Q: What does MGGAC give for LiScSnPbO₆ [R3, #146]?
A: The m_e* is 0.45 mₑ.

Task: estimate the SevenNet-0+D3(BJ) (machine-learned potential) result for Sn6SiO8 [F-43m] (+1.12% shear strain between [110] and [001]).
Answer: strain energy per atom -0.882 meV atom⁻¹ and shear stress 0.276 GPa

Task: estimate the HISS result for Mg4Sc4CoNi [Cmmm].
Answer: volume per atom 20.7 A^3/atom

Q: What does SevenNet-l3i5 (machine-learned potential) give for Rb₂SnTeO₆ [R3, #146] (remark: without LO-TO splitting)?
A: The ω_max(Γ) is 631 cm⁻¹.

Task: estimate the DFT (LDA) result for ordered Ge₁.₅Si₁.₅C [Pmm2, #25] (at a pressure of 3 GPa).
Answer: density of states within about 0.2 eV of the Fermi energy 0.083 states/eV per atom

Task: estimate the LAK result for RuNiMgGa [F-43m] (on the lattice of RuNiZnGa).
Answer: calculated electronic band gap 0.00 eV

Q: What does DFT-PBEsol give for AgSbO2 [Pnma]?
A: The orientationally averaged effective hole mass (harmonic average) is 0.960 mₑ, the Hill shear modulus is 10.73 GPa, the isotropic Young's modulus in the Voigt–Reuss–Hill (VRH) scheme is 27.84 GPa, the ν (Hill average) is 0.298 and the polycrystalline longitudinal sound velocity is 2.378 km s⁻¹.

Task: estimate the r²SCAN+rVV10 result for Hf₂TiSe₃S₃ [P1, #1] (remark: doubtful: it includes the strain energy of another functional's geometry).
Answer: E_form -1.61 eV atom⁻¹

Q: What does optB88-vdW give for Li₄TiS₄ [I4̄2m, #121] (remark: without LO-TO splitting)?
A: The ω_max(Γ) is 494 cm⁻¹.

Task: estimate the DFT-PBEsol result for HfVZn [P4/nmm, #129].
Answer: calculated electronic band gap 0.00 eV

Task: estimate the rVV10 result for GeSe₂ [I4̄2d, #122] (biaxial ε_∥ = -3%, (110) plane) (remark: doubtful: it relaxed to a cell whose proportions differ from the given one's by over 8%).
Answer: volume per atom 27.2 A^3/atom

Task: estimate the DFT-PBEsol result for CuAg [P4/nmm, #129].
Answer: c-axis resistivity–mean free path product 9.384 10⁻¹⁶ Ω m²